At the r²SCAN level, Cs2LiBiF6 [Fm-3m] shows a calculated band gap of 5.39 eV.